With DFT-r2SCAN, we obtain for a (100) slab of NaPb<sub>2</sub>LaSe<sub>4</sub> (#74) a surface energy of 0.28 J/m2.
With DFT-r2SCAN, we obtain for cubic perovskite KTaO<sub>3</sub> an electronic permittivity of 4.91, a lowest optical vibration at Γ of 28 cm⁻¹ and a highest vibration at Γ, with the longitudinal shift of 799 cm⁻¹. When it is measured, the electronic permittivity is 4.592.
With PBEsol, with HSE06's band energies, we obtain for InSiSe<sub>3</sub> (#148) (carriers: electrons) an electron mobility from full matrix elements, along the best axis of 540 cm²/(V s), an electron mobility in the basal plane of 540 cm²/(V s), an electron mobility along c, where the crystal is tetragonal, trigonal or hexagonal of 510 cm²/(V s), a weighted electron mobility, the mobility times the density-of-states mass to the power 3/2 of 33 cm²/(V s), a momentum relaxation time of electrons of 49 fs and a size of the Seebeck coefficient with 10¹⁸ electrons per cm³, by that model of 250 μV/K.
Calculations on SrNbO<sub>3</sub> (#62) with DFT-r2SCAN yield a density of 5.80 g/cm³, an energy above competing phases of -1 meV/atom, a cohesive energy of 6.45 eV/atom and a states at Fermi level of 0.26 per eV per atom.
With G₀W₀@r2SCAN, we obtain for K11In(PO4)4 (P1) (gap: G0W0) a theoretical least direct gap by G0W0, before the exciton of 6.44 eV.
Calculations on GaPO3ClF (P3) with r2SCAN+rVV10 yield an energy of formation of -2.24 eV/atom.
Calculations on a (10-1) slab of SrCu<sub>4</sub>Zn<sub>2</sub> (#14) with DFT-r2SCAN yield a work function of 3.40 eV.
Calculations on CdZn<sub>5</sub>Se<sub>3</sub>S<sub>3</sub> (#25) with DFT-HSE06 yield a theoretical least direct gap of 2.42 eV, a density of 4.77 g/cm³ and an energy above competing phases of 26 meV/atom.